Within RPBE, the (0001) surface of hexagonal FeGe (space group P6/mmm) is found to have a ΔE_O (RPBE) of 0.188 eV.

Within RPBE, the (010) surface of Y2GaAs (space group Cmcm) is found to have a ΔE_O (RPBE) of -1.62 eV.

Within RPBE, the (110) face of Heusler Co2VSi is found to have a ΔE_O (RPBE) of -1.37 eV, a ΔE_C (RPBE) of 1.05 eV and a difference in energy of adsorption (C minus O) at the GGA-RPBE level of 2.42 eV.

The (130) face of Ti4GaN2 (space group Cmcm, No. 63) was studied in RPBE, where its ΔE_O (RPBE) equals -2.396 eV.

Within RPBE, the (10-11) face of Th2Co17 (space group R-3m, No. 166) is found to have a ΔE_O (RPBE) of -1.325 eV.

The (001) face of Zr2CuGe2 (space group C2/m, No. 12) (slab: large) was studied in RPBE, where its ΔE_O (RPBE) equals -1.22 eV, its H2O adsorption energy using the revised PBE functional of Hammer, Hansen and Nørskov equals -0.52 eV and its energy of adsorption of O minus that of H2O using the Hammer–Hansen–Nørskov revised PBE (RPBE) functional equals -0.69 eV.

Within RPBE, the (001) surface of VFe14Ga (space group Cmmm) is found to have a ΔE_O (RPBE) of -0.912 eV.

Within RPBE, the (001) face of Sc2Co3Si5 (space group C2/c, No. 15) is found to have a ΔE_O (RPBE) of -0.96 eV, a ΔE_C (RPBE) of 1.78 eV and a difference in energy of adsorption (C minus O) at the GGA-RPBE level of 2.746 eV.

The (11-1) face of Ca2Pt2Ga (space group C2/c, No. 15) was studied in RPBE, where its ΔE_O (RPBE) equals -1.35 eV, its OH adsorption energy using the revised PBE functional of Hammer, Hansen and Nørskov equals -1.59 eV and its energy of adsorption of O minus that of OH using the Hammer–Hansen–Nørskov revised PBE (RPBE) functional equals 0.24 eV.

TaNb2W8 (space group C2/m, No. 12) was studied in RPBE, where its ΔE_O (RPBE) equals -1.85 eV.

Within RPBE, the (101) surface of Ir3Si (space group I4/mcm) is found to have a ΔE_O (RPBE) of 0.63 eV, a ΔE_N (RPBE) of -0.19 eV and a difference in energy of adsorption (N minus O) at the GGA-RPBE level of -0.821 eV.

Within RPBE, the (010) face of LaNi (space group Cmcm, No. 63) is found to have a ΔE_O (RPBE) of -1.81 eV, a ΔE_C (RPBE) of 2.02 eV and a difference in energy of adsorption (C minus O) at the GGA-RPBE level of 3.825 eV.

Within RPBE, the (112) face of Dy2Pd2Ge3 (space group Cmcm, No. 63) is found to have a ΔE_O (RPBE) of -1.07 eV, a CO adsorption energy using the revised PBE functional of Hammer, Hansen and Nørskov of -0.74 eV and an energy of adsorption of O minus that of CO using the Hammer–Hansen–Nørskov revised PBE (RPBE) functional of -0.34 eV.

Within RPBE, the (110) surface of fluorite-type PtAl2 (space group Fm-3m) (slab: large) is found to have a ΔE_O (RPBE) of -1.491 eV.

The (111) surface of Co10SnB3 (space group Fm-3m) was studied in RPBE, where its ΔE_O (RPBE) equals -0.345 eV.

Within RPBE, the (10-11) face of holmium digallide (space group P6/mmm, No. 191) is found to have a ΔE_O (RPBE) of -1.68 eV, a CO adsorption energy using the revised PBE functional of Hammer, Hansen and Nørskov of -0.66 eV and an energy of adsorption of O minus that of CO using the Hammer–Hansen–Nørskov revised PBE (RPBE) functional of -1.02 eV.

Within RPBE, the (001) face of tungsten digermanide (space group I4/mmm, No. 139) is found to have a ΔE_O (RPBE) of 0.69 eV, a CO adsorption energy using the revised PBE functional of Hammer, Hansen and Nørskov of -0.49 eV and an energy of adsorption of O minus that of CO using the Hammer–Hansen–Nørskov revised PBE (RPBE) functional of 1.18 eV.

The (0001) face of Fe4AlGe (space group P3m1, No. 156) (slab: large) was studied in RPBE, where its ΔE_O (RPBE) equals -0.76 eV.

The (010) surface of Cu8As (space group Cmcm) was studied in RPBE, where its ΔE_O (RPBE) equals 0.92 eV.

The (001) face of ScTaGe (space group P4/nmm, No. 129) was studied in RPBE, where its ΔE_O (RPBE) equals -1.533 eV.

The (001) surface of Ce2Cu2As3O (space group P4/nmm) (slab: large) was studied in RPBE, where its ΔE_O (RPBE) equals -1.327 eV.

The (110) face of Fe5Co4 (space group I4/mmm, No. 139) was studied in RPBE, where its ΔE_O (RPBE) equals -0.56 eV.

The (001) face of ThCr2Si2-type PuCo2Si2 was studied in RPBE, where its ΔE_O (RPBE) equals -1.69 eV, its ΔE_N (RPBE) equals -1.37 eV and its difference in energy of adsorption (N minus O) at the GGA-RPBE level equals 0.32 eV.

The (-121) surface of Ni6O7 (space group P-1) was studied in RPBE, where its ΔE_O (RPBE) equals 2.00 eV.

The (001) face of Sr2Cu3O5 (space group Cmmm, No. 65) was studied in RPBE, where its ΔE_O (RPBE) equals 1.84 eV.

Within RPBE, the (100) face of Ti3AlN (space group Pm-3m, No. 221) is found to have a ΔE_O (RPBE) of -3.062 eV.

Within RPBE, the (130) face of Nb4SiC2 (space group Cmcm, No. 63) is found to have a ΔE_O (RPBE) of -2.012 eV.

The (20-1) face of Th8MgC5 (space group C2/m, No. 12) was studied in RPBE, where its ΔE_O (RPBE) equals -2.711 eV.

The (010) face of Co3Ni13 (space group Amm2, No. 38) was studied in RPBE, where its ΔE_O (RPBE) equals 0.112 eV.

The (001) face of Ca2CuAg (space group Amm2, No. 38) was studied in RPBE, where its ΔE_O (RPBE) equals -1.30 eV.

Within RPBE, the (001) face of Tb4Pt3Zn (space group Pmm2, No. 25) is found to have a ΔE_O (RPBE) of -1.91 eV, a CO adsorption energy using the revised PBE functional of Hammer, Hansen and Nørskov of -1.21 eV and an energy of adsorption of O minus that of CO using the Hammer–Hansen–Nørskov revised PBE (RPBE) functional of -0.698 eV.

The (0001) face of Ti4Co3Ni9 (space group P-6m2, No. 187) (slab: large) was studied in RPBE, where its ΔE_O (RPBE) equals -0.924 eV, its OOH adsorption energy using the revised PBE functional of Hammer, Hansen and Nørskov equals 2.72 eV and its energy of adsorption of O minus that of OOH using the Hammer–Hansen–Nørskov revised PBE (RPBE) functional equals -3.64 eV.